Task: estimate the r²SCANh result for Zr3PbBa2O9 (space group C2).
Answer: calculated band gap E_g 4.69 eV

Q: What does HSE06 give for Ni3CoTi8 (space group C2/m)?
A: The calculated band gap E_g is 0.00 eV.

Task: estimate the PBEsol result for a (010)-oriented CdPb2S2Se surface (space group P1) (4.2 Å thick layer).
Answer: calculated band gap E_g 1.65 eV

Task: estimate the HSE06 result for a (100)-oriented TiSiC2 surface (space group P-4m2) (14.3 Å thick layer).
Answer: calculated band gap E_g 1.23 eV